Simulation summary

AK13 predicts that PbZr3O8 in I-42m, tetragonal (remark: doubtful) has a hole mass (harmonic mean over directions) of 3.966 m_e.

r²SCAN gives Al2GaY3N6 in P3m1, trigonal a hole mass (harmonic mean over directions) of 2.038 m_e.

LAK gives Al2OsTi in F-43m, cubic a hole mass (harmonic mean over directions) of 0.558 m_e.

vdW-DF3-opt1 predicts that Zr2SrBaO6 in I-42m, tetragonal (remark: doubtful) has a hole mass (harmonic mean over directions) of 2.678 m_e.

PBEsol predicts that magnesium metaniobate in C2/m, monoclinic (remark: doubtful) has a hole mass (harmonic mean over directions) of 2.565 m_e.

LDA gives Na2KP in Fm-3m, cubic a hole mass (harmonic mean over directions) of 0.317 m_e, a shear modulus (Hill average) of 17.99 GPa, a Young's modulus (Hill average) of 44.72 GPa, an elastic constant C11 of 48.15 GPa and an elastic constant C12 of 19.40 GPa.

rMS-RPBEl gives MoCrCa2O8 in I-4m2, tetragonal a hole mass (harmonic mean over directions) of 8.394 m_e and an energy of mixing from CaCrO4 and CaMoO4 in the I41/amd structure of -0.518 meV/atom.

r²SCAN predicts that MgCd2SeTe2 in P3m1, trigonal has a hole mass (harmonic mean over directions) of 0.295 m_e.

PBEsol predicts that Be2RaAsP in Cmcm, orthorhombic (remark: doubtful: the gap is so narrow that the bands may be inverted) has a hole mass (harmonic mean over directions) of 0.167 m_e.

AM05 gives GaCuTeS in Cc, monoclinic a hole mass (harmonic mean over directions) of 0.228 m_e.

HSE06 gives RbCs3H4Se4 in P1, triclinic a hole mass (harmonic mean over directions) of 1.032 m_e and an energy of mixing from CsHSe and RbHSe in the P-1 structure of 3.117 meV/atom.

LDA predicts that AlGeTe in R-3m has a hole mass (harmonic mean over directions) of 0.185 m_e.

r²SCAN gives Ca3Al2O6 in I4/mmm a hole mass (harmonic mean over directions) of 1.038 m_e.

r²SCAN predicts that BiInLu2O6 in R3, rhombohedral has a hole mass (harmonic mean over directions) of 2.846 m_e.

LDA gives diyttrium triselenide in P2_1/m, monoclinic a hole mass (harmonic mean over directions) of 0.651 m_e.

WC gives BiCaS2Cl in C2/m, monoclinic a hole mass (harmonic mean over directions) of 1.821 m_e.